| crystal | theory | remark | 0 K thermochemical threshold energy [eV] |
|---|---|---|---|
| gas-phase dissociative electron attachment e⁻ + SnMeI2 → SnI2⁻ + CH3 | CCSD(T)//ωB97X-D3(BJ) | not checked against measurements | -0.84 |
| gas-phase dissociative ionization e⁻ + SnMe3(NEt2) → SnMe2(NEt2) + CH3⁺ + 2 e⁻ | r²SCAN-D4//ωB97X-D3(BJ) | not checked against measurements | 12.63 |
| the gas-phase dissociative electron attachment e⁻ + CrO(OH) → CrO⁻ + OH | PBE0-D3(BJ)//ωB97X-D3(BJ) | not checked against measurements; a ground state's spin is unsure | 3.22 |
| e + BFBr → Br + BF+ + 2e (dissociative ionization, gas phase) | ωB97M-V//ωB97X-D3(BJ) | not checked against measurements | 12.99 |
| the gas-phase dissociative ionization e⁻ + NFCl → NF + Cl⁺ + 2 e⁻ | ωB97M-V//ωB97X-D3(BJ) | not checked against measurements | 15.04 |
| process e⁻ + GeF₂(OH) → GeF₂ + OH⁻ (dissociative attachment, gas phase) | CCSD(T)//ωB97X-D3(BJ) | not checked against measurements | 0.16 |
| gas-phase electron-impact dissociative ionization GeH₂(NH₂)₂ + e⁻ → H⁺ + GeH(NH₂)₂ + 2e⁻ | PBE0-D3(BJ)//ωB97X-D3(BJ) | not checked against measurements | 16.92 |
| dissociative electron attachment to gas-phase Si(SiH₃)Cl producing SiCl⁻ and SiH₃ | ωB97M-V//ωB97X-D3(BJ) | not checked against measurements | 1.36 |